Calculated properties

Crystal  Symmetry  Case  Functional  Remark  Conduction-band effective mass [m_0]  experimental value
trigonal BePbS2  P3m1, #156  -  PBEsol  -  0.47  -
GaIn3S4  -  2D slab  PBE+D3  -  0.25  -
Li5Cl4Br  I4/mmm  -  r2SCAN  -  0.45  -
monoclinic ZrSi5N8  Pm, #6  -  GFN1-xTB (tight binding)  doubtful  4.71  -
Y2ScTaO7  Cmmm  -  PBE  -  0.81  -
tetragonal Al2InPAs2  I-4m2, #119  under 2 GPa pressure  PBEsol  doubtful  0.33  -
tetragonal PZT 50/50 (Pb2ZrTiO6)  P4/mmm, #123  -  AM05  -  0.76  -
monoclinic SnSi4Ge5  Cm, #8  -  PBEsol  doubtful: the gap is so narrow that the bands may be inverted  0.23  -
rhombohedral TiSi4C5  R3m, #160  under 6 GPa pressure  GFN1-xTB (tight binding)  -  2.19  -
tetragonal HfTiPb2O6  P4/mmm, #123  under 2 GPa pressure  GLLB-SC  doubtful  0.97  -
rhombohedral In2Zn2MgO6  R3m, #160  (0001) biaxial strain, ε∥ = +2.4%, ε⊥ = 0  TPSS  -  0.18  -
trigonal Sn5S3Se7  P3m1, #156  -  LDA  -  0.35  -
orthorhombic Zn2NBr  Pnma, #62  +1.2% biaxial strain parallel to (100)  PBE  -  0.21  -
rhombohedral hafnium nitride iodide (HfNI)  R-3m, #166  -  optB88-vdW  -  1.04  -
orthorhombic Zn2MgCdSe2Te2  Cmm2, #35  -  PBE  -  0.10  -
trigonal ScGe2SbTe5  P3m1, #156  -1.5% biaxial strain parallel to (0001)  rev-vdW-DF2  -  0.47  -
monoclinic SnZrO4  C2, #5  -  PBEsol  -  0.79  -
rhombohedral Li4AsCl  R-3m, #166  -  PBEsol  -  0.21  -
orthorhombic TiZrSn2O6  Pmm2, #25  -  r2SCAN  doubtful  1.48  -
monoclinic BiCdO2Cl  P2_1/m, #11  uniaxially strained by -0.5% along [001]  PBE+D3(BJ)  -  0.67  -
Al7Te10  R32  +1% biaxial strain in the (10-10) plane  LDA  doubtful: the k-points may have missed a band edge, or a crossing of bands  0.71  -
tetragonal Al2Sc5InN8  I-4m2, #119  -  r2SCAN  -  0.36  -
orthorhombic TiSi2O6  C222, #21  -0.75% biaxial strain parallel to (001)  r2SCAN  doubtful  3.71  -
rock-salt rubidium iodide  Fm-3m, #225  -  LDA  -  0.30  electron mass = 0.72 m_e (polaron mass, cyclotron resonance)